formula; case; functional; remark; XPS chemical shift of Zn 2p3/2 from the substrate component [eV]
bare wurtzite ZnO(10-10); "surface Zn atom (bonded to H and 3 O; level with the adsorbate-free surface's top heavy atom) beside reacted Si2H6 (split into H4Si2 (on O and Zn) and 2 × H (on Zn)), coverage 0.75 per nm²"; HSE06 ΔSCF on r²SCAN+rVV10 geometries; "its lab check passed, but had no case like this; other products may be lower"; 0.33